{"compound": "LiPb2InI6", "space_group": "R3", "method": "r2SCAN+rVV10", "average volume of lithium atoms by Bader partitioning [Å^3]": 4.3, "average volume of lead atoms by Bader partitioning [Å^3]": 27.1, "average volume of indium atoms by Bader partitioning [Å^3]": 31.1, "average volume of iodine atoms by Bader partitioning [Å^3]": 51.4}
{"compound": "CrRhAs2", "space_group": "Pmn2_1", "method": "r2SCAN", "average volume of chromium atoms by Bader partitioning [Å^3]": 10.6, "average volume of rhodium atoms by Bader partitioning [Å^3]": 16.1, "average volume of arsenic atoms by Bader partitioning [Å^3]": 18.2}